Crystal  Symmetry  Case  Method  Remark  Frequency of the lowest Γ-point optical mode (negative values denote imaginary frequencies) [cm-1]
Si2N2O  Cmc21  -1% uniaxial strain along [100]  PBE  -  171.3
MgFe2B2  I4/mmm  -  PET-OMat-S (machine-learned potential)  not the ground state  238.2
Sc5AlN6  P4/mmm  -  PBEsol  -  22.51
fluorite-type CoSi2  Fm-3m  at a pressure of 15 GPa  PET-OMat-S (machine-learned potential)  -  362.4